Computed values

crystal  system  method  remark  result
the aqueous cleavage of the Si-H bond of SiH(SiH3)(OH)-H (a cluster model of silicon) by OH⁻  3 further explicit waters, etchant at 1 mol/L, associative path  ωB97M-V/SMD//B3LYP-D4  this method missed its lab check  Gibbs energy of the reactant complex relative to the separated reactants (25 °C) -12.6 kJ/mol; Gibbs energy of the first transition state relative to the separated reactants (Si-O forms, 25 °C) 36.7 kJ/mol; Gibbs energy of the first intermediate relative to the separated reactants (adduct, 25 °C) 12.7 kJ/mol; Gibbs energy of the second transition state relative to the separated reactants (Si-H breaks, 25 °C) 38.9 kJ/mol; Gibbs energy of the second intermediate relative to the separated reactants (with the bond broken and a new group on the center, 25 °C) 14.2 kJ/mol; Gibbs energy of the product complex relative to the separated reactants (25 °C) -85.0 kJ/mol
the aqueous oxidation of the Si-Si bond of SiH2(SiH3)-SiH3 (a cluster model of silicon) by H2O2  4 further explicit waters, etchant at 1 mol/L, multistep oxidation  PBE0-D3(BJ)/SMD//B3LYP-D4  this method missed its lab check  Gibbs energy of the reactant complex relative to the separated reactants (25 °C) 27.2 kJ/mol; Gibbs energy of the intermediate relative to the separated reactants (with the bond whole, 25 °C) 88.3 kJ/mol; Gibbs energy of the second transition state relative to the separated reactants (Si-O forms, Si-Si breaks and O-O breaks, 25 °C) 108.9 kJ/mol; Gibbs energy of the product complex relative to the separated reactants (25 °C) -445.1 kJ/mol
HF attack on the germanium model cluster Ge(GeH₃)(OH)₂-GeH₃ with Ge–Ge bond rupture in aqueous solution  with 1 more explicit water and 1 M etchant, direct path bypassing any adduct  LC-ωPBE-D3(BJ)/SMD//B3LYP-D4  this method missed its lab check  Gibbs energy of the reactant complex relative to the separated reactants (25 °C) 17.5 kJ/mol; Gibbs energy of the first transition state relative to the separated reactants (Ge-F forms, Ge-Ge breaks and H transfer, 25 °C) 197.9 kJ/mol; Gibbs energy of the intermediate relative to the separated reactants (with the bond broken and a new group on the center, 25 °C) 163.4 kJ/mol; Gibbs energy of the second transition state relative to the separated reactants (H transfer, 25 °C) 164.2 kJ/mol; Gibbs energy of the product complex relative to the separated reactants (25 °C) -8.7 kJ/mol
the aqueous cleavage of the Si-O bond of SiF3-OSiH3 (a cluster model of SiO2) by acid hydrolysis with H3O⁺  no further explicit waters, etchant at 1 mol/L, associative path  DLPNO-CCSD(T)/CBS//B3LYP-D4 plus ωB97M-V/SMD solvation  this method missed its lab check; a structure keeps a stray imaginary mode; with so few waters the separated reactants lie too high, so the etchant seems too reactive  Gibbs energy of the reactant complex relative to the separated reactants (25 °C) 31.2 kJ/mol